Simulation summary

Crystal, Symmetry, System, Functional, Remark, Result
CaSiN2, I-42d, -, PET-OMat-S (machine-learned potential), without LO-TO splitting, highest optical phonon frequency at Γ 886 cm^-1
(100) Ti5As2S surface, Pbam, 10.2 Å thick film, DFT-PBEsol, -, E_vac − EF 3.74 eV
Rh7Sc3P4, C2/m, "neutral vacant Sc site (Va_Sc) (14-fold site), 28-site supercell", hybrid DFT (HSE06), -, average DOS within approximately ±0.4 eV of the Fermi level 0.356 states/eV per atom
ordered Hf0.25Zr0.5Ti0.25N, C2/m, -, hybrid DFT (HSE06), doubtful: it includes the strain energy of another functional's geometry, formation enthalpy -1.79 eV per atom
(010) GaNa4I5 surface, C2/m, 9.1 Å thick film, HISS, -, ionization energy 5.96 eV
NaTlS3, Cm, "neutral Na vacancy, 30-atom cell, from the pure elements", hybrid DFT (HSE06), doubtful: it includes the strain energy of another functional's geometry, formation enthalpy 2.72 eV
VRuRhZn, F-43m, "(110) surface, 6.3 Å film", DFT (r2SCAN), -, surface formation energy 2.49 J/m^2
V2Sn2S5Se3, Cm, "sheet, 2 layers", HSE06+D3(BJ), "doubtful: the cells may be in different spin or electronic states, so their differences needn't come from the stated change", magnetic moment 0.21 μB/atom